Computed values

At the DFT (r2SCAN) level, Y2PdSi in P2_1/m shows a mean Si-site bond distance (CN = 9) of 2.951 Å.